FeCo3 (space group P-3m1), (10-10) surface, 8.5 Å film | GGA-PBEsol (remark: doubtful) | magnetic moment per atom: 1.49 Bohr magnetons per atom
MgAgCl3 (11-20) surface (space group R-3), film thickness 13.0 Å | DFT-LDA (remark: doubtful: it includes the strain energy of another functional's geometry) | surface energy σ: 0.34 J/m²